Computed values

formula & symmetry & theory & result \\
\hline
UCa$_2$K$_3$O$_6$ & C2/m & r2SCAN+U & Ca-site V$_{zz}$ 2.90 ×10²¹ V/m²; η$_Q$(Ca) 0.04; magnitude of e²qQ/h at the Ca site 2.86 MHz; highest nuclear quadrupole resonance frequency of calcium 0.612 MHz \\
K2TeS4 & C2/m & r2SCAN+rVV10 & S-site V$_{zz}$ 23.0 ×10²¹ V/m²; η$_Q$(S) 0.67; magnitude of e²qQ/h at the S site 38.6 MHz; highest nuclear quadrupole resonance frequency of sulfur 20.7 MHz \\
TaZnGaAl & I-4m2 & r2SCAN & Ta-site V$_{zz}$ -11.0 ×10²¹ V/m²; η$_Q$(Ta) 0.00; magnitude of e²qQ/h at the Ta site 845 MHz; highest nuclear quadrupole resonance frequency of tantalum 181 MHz; Zn-site V$_{zz}$ -4.16 ×10²¹ V/m²; η$_Q$(Zn) 0.00 \\
Y2Pt5Cu2Au & P4/mbm & r2SCAN & Y-site V$_{zz}$ -3.27 ×10²¹ V/m²; η$_Q$(Y) 0.82; Cu-site V$_{zz}$ -6.45 ×10²¹ V/m²; η$_Q$(Cu) 0.45; magnitude of e²qQ/h at the Cu site 34.3 MHz; highest nuclear quadrupole resonance frequency of copper 17.7 MHz \\